First-principles data

[r2SCAN] Ni2InGa2 in P-3m1, trigonal: average volume per atom = 15.1 A^3/atom
[r2SCAN] Tb3GaO6 in Cmc21: conduction-band density-of-states effective mass = 0.46 m_0, CB effective density of states at 300 K = 7.7e+18 cm⁻³, energy separation between the two lowest conduction bands = 0.95 eV, hole effective mass mp* = 2.1 m_0, valence band DOS mass = 3.9 m_0, valence-band effective DOS at 300 K = 1.9e+20 cm⁻³